Calculated properties

With rev-vdW-DF2, we obtain for Ni₅Al₃ (Cmmm) an E_form of -0.57 eV/atom. With ωB97M-V/C-PCM//B3LYP-D4 with no outer waters, we obtain for the aqueous-phase conversion of [NbO(OH)₄(H₂O)]⁻ to [NbOF(OH)₃(H₂O)]⁻ by HF with release of H₂O (remark: not checked against measurements, and ωB97M-V/SMD's mean absolute error on binding constants is 8.1 log units) a log K_eq at 25 °C of 11.8. Calculations on the bound vacancy–nitrogen pair in Co (Fm-3m) (FM, N coordinated by 5 Co) with r²SCAN on rescaled RPBE geometries (remark: not checked against measurements; this functional tends to overestimate metals' moments) yield a ZPE-uncorrected E_bind(N_i–vacancy) with attraction taken as positive of 0.62 eV and a vacancy trapping energy of interstitial nitrogen (ZPE from RPBE, positive if trapping is favorable) of 0.62 eV. Calculations on the C-C pair (C_Si–C_N) in β-Si₃N₄ (charge +1, C1 symmetry, local vibrational mode: the 3rd highest of 4, in a phonon gap) with DFT-r2SCAN (remark: its lab check passed, but had no case like this; the structure may be metastable in r2SCAN; less sure, as it changed much in a smaller cell; may lie within the host's longitudinal optical band) yield a harmonic vibrational frequency shift on substituting ¹³C for both ¹²C atoms of the defect of -7.9 cm⁻¹.